First-principles data

Q: What does HSE give for interstitial silicon (Si_i) in 3C-carborundum (M_tot = 1 μ_B at q = +3, M_tot = 2 μ_B at q = +2) (remark: the spin is unsure; depends on the cell's size)?
A: The transition level above valence band (+3/+2) is 1.72 eV and the transition level below conduction band (+3/+2) is 0.50 eV.

Q: What does PBEsol on r²SCAN geometries give for an interstitial Ni solute atom in amorphous Si:H with c_H = 10 at.% (average of the lowest-energy sites of the cells) (remark: not checked against measurements; a learned potential made the glass; charge or spin leaves the guest in some cells)?
A: The transition level above valence band (0/-1) is 0.96 eV.

Task: estimate the HISS result for the carbon–tin complex (CO–SnHf) in monoclinic hafnium dioxide (O sublattice position coordinated by 3 Hf atoms, mean separation 2.08 Å, total spin magnetization 1 μB (charge state +1), 2 μB (charge state 0)) (remark: one charge is never the lowest (negative U); the spin is unsure; this method missed its lab check).
Answer: transition level above valence band (+1/0) 3.56 eV and transition level below conduction band (+1/0) 3.02 eV

Task: estimate the HSE result for the carbon–carbon complex (CN–CSi) in β-trisilicon tetranitride (lowest-energy structure taken separately for each charge) (remark: not checked against measurements).
Answer: transition level above valence band (-1/-3) 4.72 eV, pressure coefficient of the transition level's height above the valence band (-1/-3) 20 meV/GPa and pressure coefficient of the transition level's depth below the conduction band (-1/-3) -6 meV/GPa

Q: What does HSE give for the silicon–vacancy complex (SiHf–VHf) in zircon-type hafnium(IV) silicate (lowest-energy structure taken separately for each charge) (remark: not checked against measurements)?
A: The transition level above valence band (-1/-2) is 1.49 eV, the pressure coefficient of the transition level's height above the valence band (-1/-2) is 13 meV/GPa and the pressure coefficient of the transition level's depth below the conduction band (-1/-2) is 12 meV/GPa.

Q: What does r²SCAN+rVV10 with HSE06 band edges + a hydrogenic model with r²SCAN's band mass give for a substitutional Er impurity at the Pb site in galena (PbS) (remark: spin-orbit coupling matters here, and is left out; this method missed its lab check; 4f levels left out)?
A: The transition level above valence band (+1/0) is 0.80 eV and the transition level below conduction band (+1/0) is 0.00 eV.

Task: estimate the DD-r²SCAN result for Al on Hf's site next to Ti on Hf's site in HfZrO4 in Pc (an ordered alloy, in its lowest form at each charge) (remark: the pair may not be bound; not checked against measurements).
Answer: transition level above valence band (-2/-3) 5.55 eV, pressure coefficient of the transition level's height above the valence band (-2/-3) 23 meV/GPa and pressure coefficient of the transition level's depth below the conduction band (-2/-3) -10 meV/GPa

Task: estimate the r²SCAN result for rhenium replacing aluminum (ReAl) in sapphire (aluminium oxide) (M_tot = 1 μ_B at q = -3, M_tot = 0 μ_B at q = -4) (remark: one charge is never the lowest (negative U); an unsure charge correction; this method missed its lab check).
Answer: transition level above valence band (-3/-4) 6.12 eV and transition level below conduction band (-3/-4) 1.03 eV